LaIrGe in P63/mmc, (11-20) surface, 6.4 Å film / PET-OMAD-S (machine-learned potential) / specific surface energy 1.28 J/m2
MgZrAl in P-62m, (10-10) surface, 13.6 Å film / DFT-PBEsol / density of states within about 0.2 eV of the Fermi energy 0.811 states/eV per atom
β-Sr2SiO4 / rigid-ion Morse (force field) / cell volume per atom 14.6 A^3/atom
VMoPt4Si6 in Pm, neutral Si vacancy (Vac_Si) (site 1 of 6), relative to the pure elements, supercell of 24 atoms / DFT (r2SCAN) / defect formation energy 2.68 eV
Ru2CoAl3 in P4/nmm, (1 0 0) slab, slab thickness = 4.1 Å / hybrid DFT (HSE06) (remark: doubtful: it includes the strain energy of another functional's geometry) / specific surface energy 2.25 J/m2
Au5Zn2Al2 in C2/m, (0 0 1) slab, slab thickness = 10.4 Å / PET-OMAD-S (machine-learned potential) / specific surface energy 0.77 J/m2
SrPdZn in Pnma / DFT-PBEsol / cell volume per atom 21.5 A^3/atom
CsAuZnSe2 in C2/m, neutral Cs vacancy (VCs), cell size N_atoms = 30 / B1WC (remark: doubtful) / total spin moment ms of the cell 0.000 μ_B / max. atomic spin moment ms 0.000 μ_B
Ba2Zn4SiGe3O14 in Pm / DFT (r2SCAN) / E_form -2.25 eV atom⁻¹
LaScBi2O6 in R3, Si incorporated on the Bi sublattice (SiBi) (site 2 of 2), 1 out of 6 / r²SCAN+D3(BJ)-ATM (remark: doubtful: the cells may differ in a second way, such as a distortion that only some of them made, so their differences needn't come from the stated change) / energy of substitution -3.78 eV
Cu2NiO3 in Pmmn / hybrid DFT (HSE06) (remark: not the ground state) / max. atomic spin moment ms 1.737 μ_B
Tl2Cu2HfSe4 in C2/m, (0 1 0) slab, slab thickness = 3.8 Å / PET-OMAD-S (machine-learned potential) / specific surface energy 0.33 J/m2
InAl2P2Sb in P3m1, (11-20) surface, 6.1 Å film / r²SCAN+SOC / specific surface energy 0.60 J/m2
LuInI6 in C2, 2D sheet, 2-layer stack / rev-vdW-DF2 (remark: doubtful) / electron band mass 1.05 m_e
TiRh6Al5 in Cmmm, (0 1 0) slab, slab thickness = 19.0 Å / DFT (r2SCAN) / calculated band gap 0.00 eV
CoNiSi in Pnma / DFT (LDA) / density of states within about 0.4 eV of the Fermi energy 0.787 states/eV per atom